Computed values

crystal; symmetry; system; functional; remark; result; experiment
Ba2CdS3; Pnma; Sr substituting for Ba (10-fold site), 1 in 16; vdW-DF3-opt1; doubtful: it includes the strain energy of another functional's geometry; energy of substitution 0.19 eV; -
PbSn5Se6; C2/m; (010) surface, 19.0 Å film; r2SCAN+rVV10; -; theoretical bandgap 0.00 eV; -
Cd₂Si₂PAs₃; C2; Se_P, 1/4 substitution; HSE06; doubtful: it includes the strain energy of another functional's geometry; energy of substitution 0.84 eV; -
SnZrHfS₂Se₄; Cm; -; rev-vdW-DF2; -; volume per atom 24.4 Å3/atom; -
Sn2Te5; C2/m; (010) surface, 4.3 Å film; WC; -; theoretical min. direct gap 1.097 eV; -
osbornite (TiN); -; Sc_Ti, 3.7% Sc substitution; LAK; -; density of states within about 0.4 eV of the Fermi energy 0.397 states/eV per atom; -
FeCoNi2; P-3m1; -; HSE06; doubtful: it includes the strain energy of another functional's geometry; enthalpy of formation 0.02 eV/atom; -
CsNaCuP; P21/m; Si substituting for P, 1 in 8; MACE-MPA-0 (machine-learned potential); -; energy of substitution 1.73 eV; -
Ga₃In₅TeSe₇; Pm; As_Se (site 1 of 7), 3.57% As substitution; HSE06+D3(BJ); -; "theoretical maximum gap around the Fermi energy 0.936 eV; theoretical highest occupied to lowest unoccupied eigenvalue gap 0.000 eV"; -
BaSc2Se4O12; P-1; Bi substituting for Se (site 2 of 2), 1 in 8; HSE06; -; "a-axis lattice constant 5.401 Å; b-axis length 7.212 Å; lattice constant c 8.025 Å; ⟨d_NN⟩ (dopant site, 3-fold coordination) 2.017 Å; volume change per atom 1.222 %"; -
Pd₂PtGe₄; R-3m; (11-20)-oriented surface, 9.8 Å thick; PBEsol; -; E_vac − E_F 4.71 eV; -
Hg₂SnCs₂Te₄; C2/m; (010)-oriented surface, 9.4 Å thick; HSE06; -; theoretical bandgap 1.35 eV; -
CsGaSe2; C2; neutral Se vacancy (4-fold site), 32-atom cell; r²SCAN; -; "average outward displacement of the defect's nearest neighbors -0.215 Å; maximum change in position of a host atom 0.622 Å"; -
Sc₅Sb₄S; I4/mmm; (110)-oriented surface, 8.6 Å thick; HSE06; -; density of states within about 0.2 eV of the Fermi energy 0.254 states/eV per atom; -
AlGa₂BN₄; P-42m; Si_B, 1/4 substitution; r²SCAN; -; energy of substitution 0.68 eV; -
Zn₃Au₂Ni; P4/mmm; (110)-oriented surface, 8.5 Å thick; LDA; doubtful; density of states within about 0.2 eV of the Fermi energy 0.400 states/eV per atom; -
chalcopyrite InCuS₂; -; W_In, 1/10 substitution; HISS; doubtful; theoretical maximum gap around the Fermi energy 0.944 eV; undoped InCuS2 (tetragonal, I-42d): band gap 1.5 eV (direct)
BiAuBaSe₃; P2₁/m; (001)-oriented surface, 9.1 Å thick; PBEsol; -; CBM depth below vacuum 3.92 eV; -
InAgIrMg; F-43m; neutral Ag_Ir, 32-atom simulation cell, with respect to the elemental phases; PET-OMat-S (machine-learned potential); -; energy of formation 0.22 eV; -
Ti2Cu3Al; Cmmm; (100) surface, 8.3 Å film; PBEsol; -; magnetic moment per atom 0.27 μB/atom; -
Si₂Te₃; P-31m; -; rev-vdW-DF2; -; density of states within about 0.4 eV of the Fermi energy 0.308 states/eV per atom; -
Al₄Co₃; R3m; Ni_Co (site 3 of 3), 16.7% Ni substitution; PBEsol+DMFT; -; "long-time d-shell moment in the paramagnet (maximum over sites) 0.720 Bohr magnetons; maximum equal-time d-shell moment 1.557 Bohr magnetons"; -
AlAu₂; Cmc2₁; -; BEEF-vdW; -; density of states within about 0.2 eV of the Fermi energy 0.264 states/eV per atom; -
USi3; Pm-3m; Sr substituting for U, 1 in 8; HSE06; doubtful; energy of substitution 2.85 eV; -